Hf2S3Se in Pm, sheet, 2 layers; HSE06+D3 (remark: doubtful); conduction band minimum below the vacuum level 5.01 eV
CuAgBa2 in R3m, #160, neutral Ag vacancy defect, 28-atom supercell, referenced to the pure elements; PBEsol; formation enthalpy 0.96 eV
paramontroseite VO2, Ca at the vanadium position, 1 out of 8; r2SCAN; DOS within ~0.4 eV of EF 0.255 states/eV per atom; spin polarization P close to the Fermi level 90.29 %; net spin magnetisation per cell 5 μB; maximum site-projected spin moment 1.173 μB
La3ZnIn2 in P4/mmm, (110) surface, 10.6 Å film; WC; DOS within ~0.2 eV of EF 0.867 states/eV per atom
Ca2FeSbO6 in P21/c, neutral Sb-on-Fe antisite, 40-atom cell; PBEsol (remark: not the ground state); net spin magnetisation per cell 13.07 μB; maximum site-projected spin moment 3.611 μB
RhRuZrHf in F-43m, #216, neutral antisite Zr on the Hf sublattice, 32-atom supercell, referenced to the pure elements; PBEsol; formation enthalpy 0.19 eV
CrMo2W in P4mm, #99, (110) slab, 8.7 Å thick; r²SCAN+rVV10; work function 4.78 eV
TiBaS4 in C2/c, #15, (001) slab, 13.9 Å thick; r²SCAN+D3(BJ); conduction band minimum below the vacuum level 3.87 eV
CdNa2STe in P3m1, #156, (11-20) slab, 9.1 Å thick; N12-SX; theoretical direct band gap 2.673 eV
NpOSe in P4/nmm, #129, As at the Se position, 1 out of 8; PBEsol; net spin magnetisation per cell 23.17 μB; maximum site-projected spin moment 2.678 μB
Ni2SrF6 in P-31m, #162; HSE06; theoretical maximum gap around the Fermi energy 6.323 eV; theoretical energy of the lowest unoccupied state relative to the highest occupied state 6.323 eV; maximum site-projected spin moment 1.799 μB
Cd2HgS3 in P1, Cu substituting for Hg, 1 in 6; r2SCAN; net spin magnetisation per cell 0.954 μB; maximum site-projected spin moment 0.328 μB
SnInSb in R3m, #160; PBEsol; DOS within ~0.2 eV of EF 0.427 states/eV per atom; modulus of rigidity (Hill average) 18.58 GPa; polycrystalline Young's modulus (Hill) 48.29 GPa; C11 58.22 GPa; C12 26.87 GPa; C13 31.89 GPa
InLiFr2Cl6 in Fm-3m, #225, neutral Kr in an interstitial position, 40-atom supercell, referenced to the pure elements; HSE06 (remark: doubtful: it includes the strain energy of another functional's geometry); formation enthalpy 2.80 eV
Al4CoSc2Ge2 in I4/mmm, #139; PBEsol; lowest q = 0 optical phonon frequency ν_opt (minus sign if imaginary) 91.14 cm-1
Ni3Rh2 in R-3m, #166, (0001) slab, 10.3 Å thick; PBEsol; specific surface energy 2.44 J/m²